DFT results

We ran HSE06 ΔSCF on r2SCAN+rVV10 geometries on a surface Hf atom (bonded to 6 O, and to Cl of the adsorbate; 1.4 Å below the adsorbate-free surface's top heavy atom) beside reacted HCl (split into Cl (on Hf) and H (on O)) on amorphous HfO2 with 6.7 OH per nm² (coverage 0.84 per nm²) (remark: its lab check passed, but had no case like this; one small patch, and a learned potential made the glass; its calibration, in a metal, may not carry over; other products may be lower; less sure for a transition metal in a compound) and found that its binding energy E_b of the hafnium 4f7/2 level with respect to the vacuum level of the surface without adsorbates (calibrated to one measured line) is 21.56 eV.